At the rSCAN level, hexagonal YC₂ (P6/mmm) shows a density of states within about 0.2 eV of the Fermi level of 0.422 states/eV per atom.
According to PW91, tetragonal TaHfBa₂O₆ (P4/mmm) has a density of states within about 0.2 eV of the Fermi level of 0.201 states/eV per atom.
At the PBE+D3(BJ) level, orthorhombic ZnCdCa (Ima2) shows a density of states within about 0.2 eV of the Fermi level of 0.570 states/eV per atom.
At the r2SCAN+D4 level, CsCl-type LaHg (Pm-3m) (+3% biaxial strain in the (001) plane) shows a density of states within about 0.2 eV of the Fermi level of 1.305 states/eV per atom, a mean Fermi velocity of 3.489 10⁵ m/s and a mean in-plane stress, positive in tension of 1.153 GPa.
According to GGA-PBEsol, orthorhombic NbWO₄ (Cmmm) (-1.5% uniaxial strain along [010]) has a density of states within about 0.2 eV of the Fermi level of 0.477 states/eV per atom, an energy relative to the unstrained cell of 4.443 meV/atom and a uniaxial stress, positive in tension of -8.139 GPa.
According to GGA-PBEsol, a 2D form of TaS₂ (+2% biaxial strain in its plane) has a density of states within about 0.2 eV of the Fermi level of 0.766 states/eV per atom, an energy relative to the unstrained cell of 11.66 meV/atom and a mean in-plane stress, positive in tension of 3.045 N/m.
At the revPBE level, tetragonal AuNaCl₂ (P4/mmm) (remark: doubtful) shows a density of states within about 0.2 eV of the Fermi level of 0.110 states/eV per atom.
At the GGA-PBEsol level, orthorhombic MnMo (Cmmm) (-1% uniaxial strain along [100]) shows a density of states within about 0.2 eV of the Fermi level of 1.016 states/eV per atom, a mean Fermi velocity of 4.201 10⁵ m/s, a spin polarisation near the Fermi level of 39.40 %, a largest spin moment on one atom of 1.507 μB, an energy relative to the unstrained cell of 0.811 meV/atom and a uniaxial stress, positive in tension of -1.912 GPa.
At the GGA-PBE level, trigonal GaCuOTe (P3m1) (at 1.5 GPa) shows a density of states within about 0.2 eV of the Fermi level of 0.479 states/eV per atom and a mean Fermi velocity of 4.465 10⁵ m/s.
At the GGA-PBEsol level, tetragonal ZnMn₆GeC₂ (P4/mmm) shows a density of states within about 0.2 eV of the Fermi level of 0.761 states/eV per atom, a spin polarisation near the Fermi level of -43.43 % and a largest spin moment on one atom of 2.185 μB.
At the rSCAN level, CoAl (Pm-3m) (on the lattice of RhAl) shows a density of states within about 0.2 eV of the Fermi level of 0.616 states/eV per atom, a mean Fermi velocity of 4.614 10⁵ m/s and a largest spin moment on one atom of 0.773 μB.
According to GGA-PBE, trigonal Sn₂Al₂Pd (P3̄m1) has a density of states within about 0.2 eV of the Fermi level of 0.412 states/eV per atom.
According to r²SCAN, RuZr2NbN4 (Cmmm) has a density of states within about 0.2 eV of the Fermi level of 0.689 states/eV per atom.
According to r²SCAN, cubic Ta₃HfC₄ (Pm3̄m) has a density of states within about 0.2 eV of the Fermi level of 0.268 states/eV per atom, a shear modulus (Hill average) of 237.9 GPa, a Young's modulus (Hill average) of 570.9 GPa, an elastic constant C11 of 718.4 GPa, an elastic constant C12 of 116.1 GPa and an elastic constant C44 of 203.1 GPa.
According to GGA-PBEsol, rhombohedral SnPd (R3̄m) has a density of states within about 0.2 eV of the Fermi level of 0.552 states/eV per atom, a mean Fermi velocity of 6.778 10⁵ m/s and an energy relative to the Pnma structure of 204.9 meV/atom.
At the r²SCAN level, trigonal Ge₄SnC₃ (P3m1) (+1.5% biaxial strain in the (0001) plane) shows a density of states within about 0.2 eV of the Fermi level of 0.195 states/eV per atom.
At the LDA level, Ti2SeS (Imm2) shows a density of states within about 0.2 eV of the Fermi level of 0.194 states/eV per atom and a mean Fermi velocity of 2.447 10⁵ m/s.
According to LDA, tetragonal SnHg₂Se₂Te (I4/mmm) (on the lattice of Pb2SnSe2Te) has a density of states within about 0.2 eV of the Fermi level of 0.357 states/eV per atom.
According to rev-vdW-DF2, PtCu (Cmmm) (on the lattice of NiCu) has a density of states within about 0.2 eV of the Fermi level of 0.329 states/eV per atom and a mean Fermi velocity of 9.116 10⁵ m/s.
According to GGA-PBE, face-centered cubic Zr has a density of states within about 0.2 eV of the Fermi level of 1.513 states/eV per atom, a mean Fermi velocity of 4.801 10⁵ m/s, a Drude plasma energy (mean over directions) of 6.559 eV and a resistivity times mean free path, ρλ (mean over directions) of 5.907 10⁻¹⁶ Ω m².
According to GGA-PBEsol, trigonal CrNbGe (P3m1) has a density of states within about 0.2 eV of the Fermi level of 0.760 states/eV per atom, a mean Fermi velocity of 3.136 10⁵ m/s, a Drude plasma energy (mean over directions) of 3.933 eV, a Drude plasma energy (in the basal plane) of 4.066 eV, a Drude plasma energy (along c) of 3.653 eV and a resistivity times mean free path, ρλ (mean over directions) of 12.88 10⁻¹⁶ Ω m².
At the GGA-PBEsol level, trigonal In₂BAs₃ (P3m1) (+1% uniaxial strain along [0001]) shows a density of states within about 0.2 eV of the Fermi level of 0.070 states/eV per atom, an energy relative to the unstrained cell of 0.879 meV/atom and a uniaxial stress, positive in tension of 1.327 GPa.
According to PW91, trigonal TaMnP₂ (P3̄m1) (on the lattice of MnVP2) has a density of states within about 0.2 eV of the Fermi level of 0.540 states/eV per atom, a mean Fermi velocity of 3.420 10⁵ m/s, a spin polarisation near the Fermi level of -3.41 % and a largest spin moment on one atom of 1.525 μB.
According to rVV10, hexagonal TaN (P6̄2m) has a density of states within about 0.2 eV of the Fermi level of 0.091 states/eV per atom.
At the WC level, WMoN2 (P-3m1) (+2% biaxial strain in the (0001) plane) shows a density of states within about 0.2 eV of the Fermi level of 0.435 states/eV per atom and a mean Fermi velocity of 7.228 10⁵ m/s.
According to LDA (VWN), FeCoNi2 (R-3m) (-1.5% biaxial strain in the (0001) plane) has a density of states within about 0.2 eV of the Fermi level of 1.135 states/eV per atom, a mean Fermi velocity of 2.987 10⁵ m/s, a spin polarisation near the Fermi level of -52.77 % and a largest spin moment on one atom of 2.129 μB.
According to GGA-PBEsol, orthorhombic Sn₂Cu₃Co₃ (Pmm2) (-1.5% uniaxial strain along [010]) has a density of states within about 0.2 eV of the Fermi level of 0.921 states/eV per atom, a spin polarisation near the Fermi level of -42.85 %, a largest spin moment on one atom of 0.933 μB, an energy relative to the unstrained cell of 1.585 meV/atom and a uniaxial stress, positive in tension of -2.413 GPa.
At the AM05 level, rhombohedral Cr₂CN (R3̄m) (spins ferromagnetic) shows a density of states within about 0.2 eV of the Fermi level of 0.706 states/eV per atom, a mean Fermi velocity of 2.627 10⁵ m/s, a spin polarisation near the Fermi level of 35.08 % and a largest spin moment on one atom of 1.567 μB.
According to GGA-PBEsol, monoclinic NiPt₃Co₂ (C2/m) (-1.5% biaxial strain in the (001) plane) has a density of states within about 0.2 eV of the Fermi level of 1.075 states/eV per atom, a spin polarisation near the Fermi level of -63.19 %, a largest spin moment on one atom of 1.851 μB, an energy relative to the unstrained cell of 7.431 meV/atom and a mean in-plane stress, positive in tension of -6.207 GPa.
According to rVV10, orthorhombic Zr₃HfCN₃ (Amm2) has a density of states within about 0.2 eV of the Fermi level of 0.267 states/eV per atom.
At the GGA-PBE level, hexagonal TiCsBr₃ (P6₃/mmc) shows a density of states within about 0.2 eV of the Fermi level of 0.760 states/eV per atom, a spin polarisation near the Fermi level of 82.97 % and a largest spin moment on one atom of 1.153 μB.
According to GGA-PBEsol, cubic FePd (Pm3̄m) (on the lattice of CoFe) has a density of states within about 0.2 eV of the Fermi level of 1.317 states/eV per atom, a mean Fermi velocity of 3.138 10⁵ m/s, a spin polarisation near the Fermi level of -74.63 % and a largest spin moment on one atom of 2.693 μB. In the lab, unstrained FePd (CuAuI type, P4/mmm) shows an ordered moment of 2.85 μB (for Fe).